Calculated properties

Compound; Space group; System; Theory; Theoretical energy gap [eV]; expt.
rhombohedral Sn₃Zr₃N₈; R3̄m; at the lattice parameters of Zr₃Ge₃N₈; mBJ; 2.8; -
rhombohedral ordered AlP₀.₅As₀.₅; R3m; -1% equibiaxial strain in (0001); PBE0@PBE; 2.6; -
orthorhombic CrV₃O₈; Cmmm; +0.5% equibiaxial strain in (001); HSE06 hybrid DFT; 0.0; -
monoclinic ordered GaSe₀.₆₂₅S₀.₃₇₅; Cm; -2.4% equibiaxial strain in (100); optB88-vdW; 1.7; -
Pb2ZrSnO6; P4mm; +1% biaxial strain in the (110) plane, other dimensions held; DFT (PBEsol); 2.2; -
CoCuAl5; Cm; +2.4% uniaxial strain along [010]; DFT (PBEsol); 0.0; -
monoclinic ordered Si₀.₅Ge₂.₅N₄; Cc; (001) in-plane biaxial strain of -2.4%, no out-of-plane cell relaxation; r2SCAN meta-GGA; 3.9; -
LuScO3; P3m1; -; r2SCAN meta-GGA; 4.1; -
cubic CsPbBr3; Pm-3m; -; r2SCAN meta-GGA; 2.0; -
monoclinic Pt₂IrTe₆; C2/m; -; WC; 0.0; -
MgCdSSe; R3m; -; DFT (PBE); 1.9; -
monoclinic ordered LiTa₀.₅Nb₀.₅O₃; C2/m; uniaxially strained by +2.4% along [100], zero transverse strain; HSE06@PBE; 5.7; -
monoclinic Al₂GaIn₃N₆; Cm; -; HSE06@PBE; 1.9; -
Li2HfO3; C2/m; -; AM05; 4.5; -
t-ZrO₂; -; +3% equibiaxial strain in (110); DFT-LDA; 3.9; unstrained ZrO2 (tetragonal, P42/nmc): band gap 5.8 eV
LaYSc2O6; Cm; +2% biaxial strain in the (001) plane; DFT-LDA; 3.4; -